First-principles data

crystal; space group; method; net magnetic moment [μB/atom]
cubic Tl2CuScCl6; Fm-3m; r2SCAN meta-GGA; 0.00
trigonal CuZnS2; P-3m1; r²SCAN+rVV10; 0.00
hexagonal SrPtP; P63/mmc; r²SCAN+rVV10; 0.00
trigonal ThAl2Ge2; P-3m1; r2SCAN meta-GGA; 0.00
cubic ScIn2GaCl6; Fm-3m; r²SCAN+rVV10; 0.00
Mg2Pd5Pb; P4/mmm; r2SCAN meta-GGA; 0.00
Ba5Zn44P10; Cmmm; r2SCAN meta-GGA; 0.00
tetragonal AgAlPo2; I-42d; HSE06 hybrid DFT; 0.00
tetragonal lanthanum oxytelluride; I4/mmm; r²SCAN+rVV10; 0.00
trigonal AgMgInCl6; P312; optB86b-vdW; 0.00
spinel Lu2CdS4; -; r2SCAN meta-GGA; 0.00
marcasite-type osmium diphosphide; -; r2SCAN meta-GGA; 0.00
orthorhombic Be(NH2)2; Ibam; r²SCAN+D3; 0.00
ZrRh3C; Pm-3m; GGA-PBE; 0.00
orthorhombic germanium(IV) sulfide; Pmc21; r²SCAN+rVV10; 0.00
Cs2MgSe2; Ibam; r2SCAN meta-GGA; 0.00